| compound | space group | case | method | remark | result |
|---|---|---|---|---|---|
| Ca2Pd2Si | Fdd2 | Ta substituting for Ca, 1 in 12 | DFT-PBEsol | - | ΔE_sub 3.16 eV |
| MnAg3S4 | I-42m | - | DFT-HSE06 | doubtful: it includes the strain energy of another functional's geometry | heat of formation -0.11 eV per atom |
| InMn2GaO6 | R3 | Ge on the Ga site, 1 in 4 | r2SCAN+rVV10 | - | computed largest eigenvalue gap in the neighborhood of the Fermi level 0.306 eV; computed E_LUMO − E_HOMO 0.000 eV |
| Pt3TeS2Se3 | - | 2D sheet | DFT-PBEsol | doubtful | IP 5.43 eV |
| PdAl4Si | I4_1/amd | (110)-oriented surface, 4.2 Å film | DFT (LDA) | doubtful: it includes the strain energy of another functional's geometry | specific surface energy 1.35 J/m^2 |
| Co4PtNi | Pmm2 | - | DFT-PBEsol | - | heat of formation -0.01 eV per atom |
| spodumene (LiAlSi2O6) | - | (001)-oriented surface, 9.8 Å film | HISS | doubtful: it includes the strain energy of another functional's geometry | specific surface energy 1.60 J/m^2 |
| A15 triniobium germanide | - | K on the Nb site, 1 in 24 | DFT-HSE06 | - | ΔE_sub 4.86 eV |